Computed values

When an H atom (neighbours Ga at 1.80 Å (which has 4 O), In at 2.09 Å (5 O), In at 2.38 Å (5 O); nearest O at 2.51 and 2.54 Å) at interstitial H (charge -1; as H on metal; nearest metals Ga at 1.8 Å, In at 2.1 Å, In at 2.4 Å, In at 3.3 Å and Ga at 3.5 Å) in amorphous ternary oxide containing indium and gallium in a mole ratio of 1 to 2 is calculated with HSE06 on r2SCAN geometries (remark: such values missed their lab check, which had only other elements; a learned potential made the glass; usually not the lowest form at this charge; includes a lasting rearrangement of the glass), the ²H QCC (C_Q) is 0.045 MHz and the η$_Q$ is 0.35.

When 4% biaxially tensile-strained free-standing ML 2H-MoS$_2$ containing one Ti_Mo defect is calculated with rev-vdW-DF2 (remark: a lower bound, as the guest's own compounds aren't counted; not checked against measurements), the defect formation energy in the neutral charge state, Mo-rich limit, hcp Ti reference is -0.79 eV and the defect formation energy in the neutral charge state, S-rich limit, hcp Ti reference is -3.33 eV.

When a V adatom on Rh(100) is calculated with transition-state theory on PBEsol with r2SCAN+rVV10's prefactor (remark: the same calculation in r2SCAN+rVV10 missed its lab check on barriers), the k$_{hop}$ per path along the easiest direction (T = 25 °C) is 0.0033 s⁻¹, the k$_{hop}$ per path along the easiest direction (T = 100 °C) is 3.7 s⁻¹, the k$_{hop}$ per path along the easiest direction (T = 250 °C) is 11000 s⁻¹ and the k$_{hop}$ per path along the easiest direction (T = 400 °C) is 910000 s⁻¹.

When an O atom (of a hydroxyl; neighbours In at 2.15 Å (which has 5 O), In at 2.34 Å (6 O), In at 2.37 Å (6 O); H at 0.975 Å; 0.98 Å from the defect) at interstitial H (charge -1; as a hydroxyl; nearest metals In at 2.5 Å, In at 2.5 Å, In at 2.8 Å, In at 3.0 Å and In at 3.3 Å) in amorphous In-Ga oxide (In:Ga = 3:1) is calculated with LAK ΔSCF on r2SCAN geometries (remark: a learned potential made the glass; it may ionize in a larger cell; metals trap two of the electrons, and in HSE06 such forms are almost never as stable as charge +1; includes a lasting rearrangement of the glass; without the cell's charged background, about 0.2 eV higher per unit of positive charge), the O 1s chemical shift in binding energy, referenced to the average of all O sites in the defect-free film is 1.70 eV.